Computed values

Calculations on Sr3CaPt6Cu2 in R3m with PET-OMat-S (machine-learned potential) yield a polycrystalline transverse sound velocity of 1.989 km s⁻¹ and an elastic Debye temperature θ_D of 245.8 K.
With MACE-MPA-0 (machine-learned potential), we obtain for Co₂Gd₂Ge₅Si in Amm2 a polycrystalline transverse sound velocity of 2.656 km s⁻¹ and an elastic Debye temperature θ_D of 339.3 K.
With PBEsol, we obtain for Ag₂Al₂SSe₃ in C2 a polycrystalline transverse sound velocity of 1.896 km s⁻¹ and an elastic Debye temperature θ_D of 222.7 K.
Calculations on Al2AsSb in P3m1 with LDA yield a polycrystalline transverse sound velocity of 2.857 km s⁻¹ and an elastic Debye temperature θ_D of 322.9 K.
Calculations on CuGaTeSe in Cc with r2SCAN yield a polycrystalline transverse sound velocity of 2.281 km s⁻¹ and an elastic Debye temperature θ_D of 260.9 K.
With WC, we obtain for AlCuSn in Ima2 a polycrystalline transverse sound velocity of 2.257 km s⁻¹ and an elastic Debye temperature θ_D of 291.2 K.
With PBEsol, we obtain for I₂O₆RbTl in Pm a polycrystalline transverse sound velocity of 1.659 km s⁻¹ and an elastic Debye temperature θ_D of 210.1 K.
Calculations on AlB₃P₂Sb₂ in Cmm2 with PBEsol yield a polycrystalline transverse sound velocity of 3.870 km s⁻¹ and an elastic Debye temperature θ_D of 499.0 K.
Calculations on KLi2Bi in Pmmn with PBEsol yield a polycrystalline transverse sound velocity of 1.669 km s⁻¹ and an elastic Debye temperature θ_D of 180.7 K.
With PBEsol, we obtain for ordered Ba₁.₂₅Sr₀.₇₅Au in Cm a polycrystalline transverse sound velocity of 1.088 km s⁻¹ and an elastic Debye temperature θ_D of 102.2 K.
With PBEsol, we obtain for Ba₃CaClSbTe₂ in Immm a polycrystalline transverse sound velocity of 1.917 km s⁻¹ and an elastic Debye temperature θ_D of 188.9 K.
With PBEsol, we obtain for Cs₂LiNa₃P₂ in Pm a polycrystalline transverse sound velocity of 1.558 km s⁻¹ and an elastic Debye temperature θ_D of 168.3 K.
With PBEsol, we obtain for Mg₂O₇Sb₂ in C2/m a polycrystalline transverse sound velocity of 2.883 km s⁻¹ and an elastic Debye temperature θ_D of 401.3 K.
Calculations on BiGaS₃ in P2₁/m with PBEsol yield a polycrystalline transverse sound velocity of 1.322 km s⁻¹ and an elastic Debye temperature θ_D of 150.0 K.
With PBEsol, we obtain for ordered Hf₁.₅Zr₀.₅S in P3̄m1 a polycrystalline transverse sound velocity of 2.374 km s⁻¹ and an elastic Debye temperature θ_D of 296.6 K.
Calculations on BaCaO₄Pd in P2/m with LDA yield a polycrystalline transverse sound velocity of 3.001 km s⁻¹ and an elastic Debye temperature θ_D of 397.8 K.
With PBEsol, we obtain for CsHSn in P2₁/m a polycrystalline transverse sound velocity of 1.165 km s⁻¹ and an elastic Debye temperature θ_D of 121.7 K.
With PET-OMat-S (machine-learned potential), we obtain for CoFe₂Ir₆Zr₃ in C2/m a polycrystalline transverse sound velocity of 2.688 km s⁻¹ and an elastic Debye temperature θ_D of 362.1 K.
Calculations on Cd₃Ge₂MgRh₄ in Cm with PET-OMat-S (machine-learned potential) yield a polycrystalline transverse sound velocity of 2.080 km s⁻¹ and an elastic Debye temperature θ_D of 264.9 K.
With PBEsol, we obtain for Au₂Ba₂Na₂SeTe₃ in P1 a polycrystalline transverse sound velocity of 1.198 km s⁻¹ and an elastic Debye temperature θ_D of 124.9 K.
With PBEsol, we obtain for MgSe₃Zn₂ in Cmc2₁ a polycrystalline transverse sound velocity of 2.180 km s⁻¹ and an elastic Debye temperature θ_D of 253.8 K.
Calculations on Al₄Nb₄V₃W in P2/m with MACE-MPA-0 (machine-learned potential) yield a polycrystalline transverse sound velocity of 3.183 km s⁻¹ and an elastic Debye temperature θ_D of 418.5 K.
Calculations on Ta2NbRu3Ni3Cu3 in P-1 with SevenNet-0 (machine-learned potential) (remark: doubtful: it relaxed to a cell whose proportions differ from the given one's by over 8%) yield a polycrystalline transverse sound velocity of 1.567 km s⁻¹ and an elastic Debye temperature θ_D of 221.0 K.
Calculations on La₂NbO₈Ta in Cm with SevenNet-0 (machine-learned potential) yield a polycrystalline transverse sound velocity of 2.866 km s⁻¹ and an elastic Debye temperature θ_D of 393.7 K.
Calculations on GaMgSiY₃ in I4/mmm with PET-OMAD-S (machine-learned potential) yield a polycrystalline transverse sound velocity of 2.091 km s⁻¹ and an elastic Debye temperature θ_D of 245.9 K.
Calculations on B2NP in Pmn21 with LDA yield a polycrystalline transverse sound velocity of 8.040 km s⁻¹ and an elastic Debye temperature θ_D of 1294 K.
Calculations on ordered In₀.₅Al₀.₅S in C2/c with PBEsol yield a polycrystalline transverse sound velocity of 1.741 km s⁻¹ and an elastic Debye temperature θ_D of 202.7 K.
Calculations on ordered Lu₂Se₂.₅S₀.₅ in Pm with PBEsol yield a polycrystalline transverse sound velocity of 1.732 km s⁻¹ and an elastic Debye temperature θ_D of 193.6 K.
With PBEsol, we obtain for Cd₂S₃SeZn₂ in Pm a polycrystalline transverse sound velocity of 2.173 km s⁻¹ and an elastic Debye temperature θ_D of 257.0 K.
Calculations on C₂F₄Lu₃Sc in Cm with rVV10 yield a polycrystalline transverse sound velocity of 2.204 km s⁻¹ and an elastic Debye temperature θ_D of 297.4 K.
With PBEsol, we obtain for SSe₃TeZn₅ in Imm2 a polycrystalline transverse sound velocity of 2.320 km s⁻¹ and an elastic Debye temperature θ_D of 272.5 K.
With PET-OMat-S (machine-learned potential), we obtain for Ag₂InSn₃ in Fmm2 a polycrystalline transverse sound velocity of 1.370 km s⁻¹ and an elastic Debye temperature θ_D of 159.4 K.